Computed values

Calculations on trigonal In₃TeSeS(112̄0) in No. 156 (6.2 Å thick film) with PET-OMat-S (machine-learned potential) yield a surface energy of 0.2 J/m².